Calculated properties

Task: estimate the DFT-PBE result for Pb5S2Se2Te (I4mm) (20% unlike-species pairs, I4mm ordering).
Answer: energy relative to the I4mm ordering with 60% unlike pairs -1.204 meV/atom